First-principles data

crystal & symmetry & functional & shear modulus of elasticity [GPa] & elastic modulus [GPa] \\
\hline
MgCd2ZnO4 & Imma & DFT (r2SCAN) & 65 & 172 \\
PaC & Fm-3m & DFT (r2SCAN) & 85 & 220 \\
PdPtSi2 & Pmn2_1 & DFT (r2SCAN) & 76 & 200 \\
Na2PdPtCuAg & P-1 & DFT (PBEsol) & 42 & 109 \\
Nb2N3 & Ia-3 & DFT (r2SCAN) & 83 & 226 \\
Y3NiPd & C2/m & DFT (r2SCAN) & 26 & 70 \\
Al3Mo8N16 & P63/mmc & DFT (r2SCAN) & 206 & 506 \\
YScZrPbB3N & P-6m2 & DFT (r2SCAN) & 94 & 226 \\
RhPdIn2 & Fm-3m & r2SCAN+rVV10 & 33 & 93 \\
NaLiAl2Te4 & Pc & DFT (r2SCAN) & 11 & 28 \\
Hf2Te & P63/mmc & DFT (r2SCAN) & 66 & 165 \\
V13O31 & P-6 & r2SCAN+D4 & 29 & 73 \\